DFT results

1. V₃Zr₂CsO₁₂ (R3̄c), temperature: 800: PET-OMAD corrected by PBEsol CTE anisotropy Δα (max − min over a, b and c) between 300 K and 800 K, from MD using a DFT-corrected force field 10.8 ×10⁻⁶ K⁻¹